Calculated properties

Compound  Space group  Theory  Remark  ΔE<sub>mix</sub> vs. I-4m2 LaRuIrAs<sub>2</sub> and I-4m2 LaRuIrP<sub>2</sub> [meV/atom]
ordered LaRuIrAs<sub>1.5</sub>P<sub>0.5</sub>  #5  HISS  doubtful: the cell and its end members may not have kept one structure  -2.315